At the r2SCAN level, monoclinic ordered W0.25Mo0.75N (No. 12) shows a shortest center-to-vertex distance in the Mo coordination polyhedron of 2.147 Å and a longest center-to-vertex distance in the Mo coordination polyhedron of 2.219 Å.

At the PBEsol level, tetragonal ordered W0.5Mo0.5O3 (No. 99) (biaxial ε_∥ = +1%, (001) plane) (remark: doubtful) shows a shortest center-to-vertex distance in the Mo coordination polyhedron of 1.704 Å.

At the rev-vdW-DF2 level, Mo4S5SeTe2 (Cm) shows a shortest center-to-vertex distance in the Mo coordination polyhedron of 2.391 Å and a longest center-to-vertex distance in the Mo coordination polyhedron of 2.721 Å.

According to rev-vdW-DF2, monoclinic PtMoS4 (No. 10) has a shortest center-to-vertex distance in the Mo coordination polyhedron of 2.406 Å and a longest center-to-vertex distance in the Mo coordination polyhedron of 2.436 Å.

According to r2SCAN, monoclinic ordered W0.5Mo1.5N (No. 8) has a shortest center-to-vertex distance in the Mo coordination polyhedron of 2.104 Å and a longest center-to-vertex distance in the Mo coordination polyhedron of 2.160 Å.

At the PBE+D3(BJ) level, monoclinic Mo3ReS7Te (No. 8) shows a shortest center-to-vertex distance in the Mo coordination polyhedron of 2.399 Å and a longest center-to-vertex distance in the Mo coordination polyhedron of 2.423 Å.

At the r²SCAN+D3(BJ) level, monoclinic NbWMoS6 (No. 8) shows a shortest center-to-vertex distance in the Mo coordination polyhedron of 2.400 Å and a longest center-to-vertex distance in the Mo coordination polyhedron of 2.414 Å.

At the r²SCAN+D3(BJ) level, monoclinic ordered MoSe0.75S1.25 (No. 8) shows a shortest center-to-vertex distance in the Mo coordination polyhedron of 2.393 Å and a longest center-to-vertex distance in the Mo coordination polyhedron of 2.530 Å.

At the PBEsol level, monoclinic TiMo2SnS8 (No. 12) shows a shortest center-to-vertex distance in the Mo coordination polyhedron of 2.390 Å and a longest center-to-vertex distance in the Mo coordination polyhedron of 2.411 Å.

At the PBE level, monoclinic ordered NbW0.5Mo0.5O4 (No. 12) shows a shortest center-to-vertex distance in the Mo coordination polyhedron of 1.999 Å and a longest center-to-vertex distance in the Mo coordination polyhedron of 2.076 Å.

At the PBE+D3(BJ) level, MoTe2 (P21/m) shows a shortest center-to-vertex distance in the Mo coordination polyhedron of 2.700 Å and a longest center-to-vertex distance in the Mo coordination polyhedron of 2.885 Å.

According to rVV10, epsilon-molybdic anhydride has a shortest center-to-vertex distance in the Mo coordination polyhedron of 1.692 Å and a longest center-to-vertex distance in the Mo coordination polyhedron of 1.959 Å.

At the PBEsol level, monoclinic Mo3CrN4 (No. 12) shows a shortest center-to-vertex distance in the Mo coordination polyhedron of 2.152 Å and a longest center-to-vertex distance in the Mo coordination polyhedron of 2.158 Å.

According to rVV10, monoclinic ZrMo3Te8 (No. 6) has a shortest center-to-vertex distance in the Mo coordination polyhedron of 2.741 Å and a longest center-to-vertex distance in the Mo coordination polyhedron of 3.107 Å.

According to rev-vdW-DF2, monoclinic ordered W0.5Mo0.5Se0.25Te1.75 (No. 6) has a shortest center-to-vertex distance in the Mo coordination polyhedron of 2.572 Å and a longest center-to-vertex distance in the Mo coordination polyhedron of 2.746 Å.

According to r2SCAN, monoclinic Mo2Pt4NiSi5 (No. 6) has a shortest center-to-vertex distance in the Mo coordination polyhedron of 2.473 Å and a longest center-to-vertex distance in the Mo coordination polyhedron of 3.029 Å.

At the r2SCAN level, monoclinic Nb2Mo3 (No. 12) shows a shortest center-to-vertex distance in the Mo coordination polyhedron of 2.743 Å and a longest center-to-vertex distance in the Mo coordination polyhedron of 2.789 Å.

According to PBE+D3(BJ), W2Mo2S5Te3 (Cm) has a shortest center-to-vertex distance in the Mo coordination polyhedron of 2.403 Å and a longest center-to-vertex distance in the Mo coordination polyhedron of 2.732 Å.

According to r²SCAN+D3(BJ), Mo4SSe7 (Pm) has a shortest center-to-vertex distance in the Mo coordination polyhedron of 2.404 Å and a longest center-to-vertex distance in the Mo coordination polyhedron of 2.535 Å.

At the PBE+D3(BJ) level, monoclinic ordered W0.5Mo0.5Te2 (No. 11) shows a shortest center-to-vertex distance in the Mo coordination polyhedron of 2.701 Å and a longest center-to-vertex distance in the Mo coordination polyhedron of 2.872 Å.

According to PBEsol, monoclinic Ta2WMo2 (No. 12) has a shortest center-to-vertex distance in the Mo coordination polyhedron of 2.728 Å and a longest center-to-vertex distance in the Mo coordination polyhedron of 2.784 Å.

According to PBE+D3(BJ), monoclinic W2MoReS8 (No. 8) has a shortest center-to-vertex distance in the Mo coordination polyhedron of 2.401 Å and a longest center-to-vertex distance in the Mo coordination polyhedron of 2.407 Å.

At the PBE+D3(BJ) level, monoclinic WMo2S6 (No. 8) shows a shortest center-to-vertex distance in the Mo coordination polyhedron of 2.397 Å and a longest center-to-vertex distance in the Mo coordination polyhedron of 2.408 Å.

According to PBEsol, monoclinic Ta2Nb2Mo2C3 (No. 12) has a shortest center-to-vertex distance in the Mo coordination polyhedron of 2.131 Å and a longest center-to-vertex distance in the Mo coordination polyhedron of 2.139 Å.

At the r²SCAN+D3(BJ) level, monoclinic ordered W0.5Mo0.5S1.5Se0.5 (No. 8) shows a shortest center-to-vertex distance in the Mo coordination polyhedron of 2.402 Å and a longest center-to-vertex distance in the Mo coordination polyhedron of 2.528 Å.